Hf3Sn (space group Pm-3n, No. 223) (constrained to the Nb3Sn lattice) was studied in PET-MAD-S 1.6 (machine-learned potential), where its speed of sound (longitudinal, polycrystalline) equals 4.213 km/s, its S-wave velocity of the polycrystalline material equals 2.100 km/s and its Debye temperature (elastic) equals 263.9 K. MnRu4Sn3 (space group I4/mmm, No. 139) was studied in r²SCAN, where its speed of sound (longitudinal, polycrystalline) equals 5.484 km/s, its S-wave velocity of the polycrystalline material equals 2.997 km/s and its Debye temperature (elastic) equals 397.1 K. vanadium trifluoride (space group Pm-3m, No. 221) was studied in MACE-MPA-0 (machine-learned potential), where its speed of sound (longitudinal, polycrystalline) equals 8.032 km/s, its S-wave velocity of the polycrystalline material equals 4.203 km/s and its Debye temperature (elastic) equals 564.2 K. Within SevenNet-0 (machine-learned potential), plutonium telluride (space group Pm-3m, No. 221) is found to have a speed of sound (longitudinal, polycrystalline) of 2.651 km/s, a S-wave velocity of the polycrystalline material of 1.024 km/s and a Debye temperature (elastic) of 114.5 K. Within GGA-PBEsol, Co6Cu3AlIn2 (space group C2/m, No. 12) is found to have a speed of sound (longitudinal, polycrystalline) of 5.251 km/s, a S-wave velocity of the polycrystalline material of 2.648 km/s and a Debye temperature (elastic) of 382.6 K. Within SevenNet-l3i5 (machine-learned potential), Ba2NiO4 (space group Fd-3m, No. 227) is found to have a speed of sound (longitudinal, polycrystalline) of 4.652 km/s, a S-wave velocity of the polycrystalline material of 2.259 km/s and a Debye temperature (elastic) of 288.9 K. Ir7Cd (space group Fm-3m, No. 225) (constrained to the Ir7Ga lattice) was studied in GFN1-xTB (tight binding), where its speed of sound (longitudinal, polycrystalline) equals 4.598 km/s, its S-wave velocity of the polycrystalline material equals 2.488 km/s and its Debye temperature (elastic) equals 339.0 K. TaCoCu4 (space group F-43m) was studied in EAM (force field), where its speed of sound (longitudinal, polycrystalline) equals 4.510 km/s, its S-wave velocity of the polycrystalline material equals 2.308 km/s and its Debye temperature (elastic) equals 331.0 K. Within GGA-PBEsol, LaAu (space group R-3m) is found to have a speed of sound (longitudinal, polycrystalline) of 2.825 km/s, a S-wave velocity of the polycrystalline material of 0.999 km/s and a Debye temperature (elastic) of 110.6 K. NbRu4Al (space group F-43m) was studied in PET-OMat-S (machine-learned potential), where its speed of sound (longitudinal, polycrystalline) equals 5.625 km/s, its S-wave velocity of the polycrystalline material equals 2.313 km/s and its Debye temperature (elastic) equals 313.3 K. TiV4Mo (space group F-43m) was studied in PET-OMat-S (machine-learned potential), where its speed of sound (longitudinal, polycrystalline) equals 5.890 km/s, its S-wave velocity of the polycrystalline material equals 2.560 km/s and its Debye temperature (elastic) equals 352.6 K. ScPt2Ni (space group I4/mmm) was studied in GGA-PBEsol, where its speed of sound (longitudinal, polycrystalline) equals 4.695 km/s, its S-wave velocity of the polycrystalline material equals 2.426 km/s and its Debye temperature (elastic) equals 330.3 K. Within MACE-MPA-0 (machine-learned potential), MoCd12 (space group Im-3, No. 204) is found to have a speed of sound (longitudinal, polycrystalline) of 2.865 km/s, a S-wave velocity of the polycrystalline material of 1.217 km/s and a Debye temperature (elastic) of 145.4 K. Ga2InAs2Sb (space group P3m1) was studied in r²SCAN, where its speed of sound (longitudinal, polycrystalline) equals 4.338 km/s. Within GGA-PBEsol, zirconium monogermanide (space group P63/mmc, No. 194) (optimized from the NiAs prototype) is found to have a speed of sound (longitudinal, polycrystalline) of 5.182 km/s, a S-wave velocity of the polycrystalline material of 2.695 km/s and a Debye temperature (elastic) of 326.7 K. PbHg3Te4 (space group P-43m, No. 215) was studied in MACE-MPA-0 (machine-learned potential), where its speed of sound (longitudinal, polycrystalline) equals 2.367 km/s, its S-wave velocity of the polycrystalline material equals 0.579 km/s and its Debye temperature (elastic) equals 57.52 K.